Computed values

| crystal | space group | system | method | mean outward NN displacement Δr around the defect [Å] | displacement d_max of the most displaced host atom [Å] |
|---|---|---|---|---|---|
| GeSiO4 | C2221 | neutral Si vacancy, 24-atom cell | DFT (PBEsol) | -0.268 | 0.602 |
| trigonal Zn6SSe3Te2 | No. 156 | neutral Va_Te defect (site 1 of 2), calculated in a cell of 36 atoms | DFT (PBE) | -0.220 | 0.813 |
| tetragonal GeSi9 | No. 82 | neutral Si_Ge defect, calculated in a cell of 40 atoms | DFT (r2SCAN) | -0.036 | 0.036 |
| tetragonal MnFe2Al | No. 139 | neutral Fe_Mn defect, calculated in a cell of 32 atoms | DFT (PBEsol) | -0.001 | 0.011 |
| hexagonal Mg5ZnO6 | No. 187 | neutral Va_O defect (site 4 of 4), calculated in a cell of 36 atoms | DFT (r2SCAN) | -0.083 | 0.210 |
| tetragonal YPt2Si2 | No. 129 | neutral Va_Si defect (4-fold site), calculated in a cell of 30 atoms | DFT (PBEsol) | -0.096 | 0.098 |
| monoclinic InAl3NAs3 | No. 8 | neutral In_As defect (site 1 of 2), calculated in a cell of 32 atoms | DFT (PBEsol) | 0.111 | 0.204 |
| rhombohedral ScInN2 | No. 166 | neutral Sc_In defect, calculated in a cell of 32 atoms | DFT (r2SCAN) | -0.033 | 0.050 |
| monoclinic InGaN2 | No. 8 | neutral Va_N defect (site 6 of 6), calculated in a cell of 36 atoms | DFT (r2SCAN) | -0.028 | 0.286 |
| monoclinic KCrO2 | No. 12 | neutral Va_K defect, calculated in a cell of 32 atoms | DFT (r2SCAN) | 0.037 | 0.151 |
| triclinic Sn4S7Se | No. 1 | neutral Se_Sn defect (site 4 of 4), calculated in a cell of 24 atoms | r2SCAN+D3(BJ) | -0.017 | 0.041 |
| tetragonal Ba2TaSnO6 | No. 123 | neutral Va_Ba defect (site 2 of 3), calculated in a cell of 40 atoms | DFT (PBEsol) | 0.029 | 0.092 |
| rhombohedral GeSi4 | No. 160 | neutral Va_Si defect (site 3 of 8), calculated in a cell of 30 atoms | DFT (PBEsol) | -0.335 | 0.355 |
| GaIn2AsSb2 | P3m1 | neutral In vacancy (next to 3 As and 1 Sb), 24-atom cell | DFT (PBE) | -0.273 | 0.300 |
| hexagonal Ta3SnS6 | No. 193 | neutral Ta_Sn defect, calculated in a cell of 40 atoms | DFT (LDA) | -0.372 | 0.497 |
| tetragonal NbW4 | No. 139 | neutral Va_Nb defect, calculated in a cell of 25 atoms | DFT (r2SCAN) | -0.029 | 0.030 |